First-principles data

formula & symmetry & theory & result \\
\hline
tetragonal InRh$_{2}$Sc & P4/mmm, tetragonal & r2SCAN & principal EFG component V$_{zz}$ at the In site 3.82 ×10²¹ V/m²; electric field gradient asymmetry η at the indium nucleus 0.00; magnitude of the In quadrupole coupling constant 71.3 MHz; maximum indium nuclear quadrupole resonance (NQR) frequency 11.9 MHz \\
RhSn4 & P3121 & r2SCAN & principal EFG component V$_{zz}$ at the Rh site 1.49 ×10²¹ V/m²; electric field gradient asymmetry η at the rhodium nucleus 0.79 \\
orthorhombic AlLa$_{6}$Mg$_{5}$ & Cmmm, orthorhombic & r2SCAN & principal EFG component V$_{zz}$ at the Al site -0.26 ×10²¹ V/m²; electric field gradient asymmetry η at the aluminum nucleus 0.52; magnitude of the Al quadrupole coupling constant 0.920 MHz; maximum aluminum nuclear quadrupole resonance (NQR) frequency 0.263 MHz \\
V12Sn3Bi & Pmmm & r2SCAN & principal EFG component V$_{zz}$ at the Bi site 3.41 ×10²¹ V/m²; electric field gradient asymmetry η at the bismuth nucleus 0.53; magnitude of the Bi quadrupole coupling constant 34.8 MHz; maximum bismuth nuclear quadrupole resonance (NQR) frequency 5.67 MHz \\